Computed values

formula  space group  functional  result
In7Te10  R32  HSE  calculated lowest direct bandgap 1.73 eV
LiSr2AgTe2F2  P-4m2  HSE  formation energy -2.29 eV per atom